(001) calcium diselenite surface in C2/c, thickness t = 10.7 Å / r²SCAN+D3(BJ) / surface energy: 0.36 J/m2
(001) CuBiO3 surface in P21/c, thickness t = 12.6 Å / r²SCAN+D3(BJ)-ATM / surface energy: 0.51 J/m2
(010) SrLaAuSTe2 surface in Cmcm, thickness t = 21.6 Å / TM (remark: doubtful: it includes the strain energy of another functional's geometry) / surface energy: 0.66 J/m2
(100) SmNi2B2C surface in I4/mmm, thickness t = 7.2 Å / DFT (PBEsol) / surface energy: 2.08 J/m2
(010) La3NPBi surface in P21/m, thickness t = 8.6 Å / vdW-DF-cx (remark: doubtful: it includes the strain energy of another functional's geometry) / surface energy: 1.08 J/m2
Hf3Nb2C3N2 in I4/mmm, (001) surface, 11.3 Å film / DFT (PBEsol) / surface energy: 2.25 J/m2
(100) K2PtH4 surface in P42/mnm, thickness t = 11.1 Å / hybrid DFT (HSE06) / surface energy: 0.22 J/m2
(100) Rh3NiB2 surface in C2/m, thickness t = 10.9 Å / DFT (r2SCAN) / surface energy: 2.42 J/m2